First-principles data

an O dangling bond (backed by one Si) near the interface of SiO2 on Si(110), 5.7 Å into the amorphous SiO2 from interface 1, total charge 0, reaction: O-H + H′2 → O-H′ + HH′
functional: RPBE
remark: one path at one site in one model; the same calculation in HSE06 missed its lab check
initial-state energy relative to the isolated neutral passivated site and gas-phase H$_{2}$: 0.28 eV
relative energy of the transition structure (zero: neutral passivated defect alone + gaseous H$_{2}$): 2.94 eV
energy of the final state with respect to the neutral passivated site alone and a free H$_{2}$ molecule: 0.28 eV

As dangling bond (back-bonded to two Ga and one Al) near the Al$_{2}$O$_{3}$/As-terminated GaAs(001) interface, 1.0 Å into the GaAs from interface 2, the lower As-terminated (001) face of GaAs against Al2O3, total charge 0, reaction: As-H + H′2 → As-H′ + HH′
functional: hybrid DFT (HSE06)
remark: one path at one site in one model; not checked against measurements
initial-state energy relative to the isolated neutral passivated site and gas-phase H$_{2}$: 0.40 eV
energy of the final state with respect to the neutral passivated site alone and a free H$_{2}$ molecule: 0.22 eV